Calculated properties

| formula | space group | system | method | remark | result |
|---|---|---|---|---|---|
| Zr6C2NSe3 | C2/m, No. 12 | - | HSE06 | - | mean density of states in a window of roughly ±0.4 eV centred on E_F 0.341 states/eV per atom |
| TaWIr6 intermetallic | P4/mmm, No. 123 | neutral iridium-on-tantalum antisite (Ir_Ta), simulation box of 32 atoms | SOGGA | - | mean density of states in a window of roughly ±0.4 eV centred on E_F 0.582 states/eV per atom |
| MgLa3O (magnesium lanthanum oxide) | Pm-3m, No. 221 | neutral oxygen monovacancy (V_O), simulation box of 40 atoms | r2SCAN | - | mean density of states in a window of roughly ±0.4 eV centred on E_F 0.916 states/eV per atom |
| CaNiGa6 intermetallic | P4/mmm, No. 123 | indium at the gallium position (In_Ga) (9-fold site), 1-in-24 replacement | HSE06 | - | mean density of states in a window of roughly ±0.4 eV centred on E_F 0.235 states/eV per atom |
| Ti3Ru4Al intermetallic | Fmmm, No. 69 | - | HSE06 | - | mean density of states in a window of roughly ±0.4 eV centred on E_F 0.309 states/eV per atom |
| Sc3FeSi3 (scandium iron silicide) | C2/m, No. 12 | - | HSE06 | - | mean density of states in a window of roughly ±0.4 eV centred on E_F 0.419 states/eV per atom |
| Zr3MoRh2 | P4/mmm | neutral Mo vacancy, 24-atom cell | SCAN | - | mean density of states in a window of roughly ±0.4 eV centred on E_F 0.700 states/eV per atom |
| ScNbAs | P4/nmm | Zr substituting for Sc, 1 in 8 | r2SCAN | - | mean density of states in a window of roughly ±0.4 eV centred on E_F 0.523 states/eV per atom |
| TiNi5Cu2 intermetallic | I4/mmm, No. 139 | neutral copper monovacancy (V_Cu), simulation box of 32 atoms | LDA | - | mean density of states in a window of roughly ±0.4 eV centred on E_F 0.937 states/eV per atom |
| Mg3IrCu2 intermetallic | P-3m1, No. 164 | - | PBEsol | - | mean density of states in a window of roughly ±0.4 eV centred on E_F 0.316 states/eV per atom |
| Pd2Au7CuSn6 intermetallic | Pm, No. 6 | - | vdW-DF3-opt2 | - | mean density of states in a window of roughly ±0.4 eV centred on E_F 0.362 states/eV per atom |
| Ba2Au4GaGe3 (barium gold gallium germanide) | P-4m2, No. 115 | neutral interstitial hydrogen (H_i), simulation box of 30 atoms | r2SCAN+SOC | doubtful: the average over energy may be far from the value at the Fermi level itself, and can even change the other way | mean density of states in a window of roughly ±0.4 eV centred on E_F 0.419 states/eV per atom |
| Mn3Fe3Ge2 | P-6m2 | - | LDA | - | mean density of states in a window of roughly ±0.4 eV centred on E_F 0.971 states/eV per atom; spin polarization around the Fermi energy -27.13 %; maximum site-projected spin moment 2.880 Bohr magnetons |
| K2WCl4Br2 | I4/m, No. 87 | - | r2SCAN | doubtful: the cells may be in different spin or electronic states, so their differences needn't come from the stated change | mean density of states in a window of roughly ±0.4 eV centred on E_F 0.820 states/eV per atom |
| SrCa2Mg9 intermetallic | R-3m, No. 166 | europium at the calcium position (Eu_Ca), 1-in-8 replacement | HSE06 | - | mean density of states in a window of roughly ±0.4 eV centred on E_F 0.514 states/eV per atom; spin polarization around the Fermi energy -0.57 %; total spin moment m_s of the cell 8.03 Bohr magnetons; maximum site-projected spin moment 7.140 Bohr magnetons |
| Sc3GeN2 | P63/mmc, No. 194 | arsenic at the nitrogen position (As_N), 1-in-12 replacement | SCAN+rVV10 | - | mean density of states in a window of roughly ±0.4 eV centred on E_F 0.202 states/eV per atom |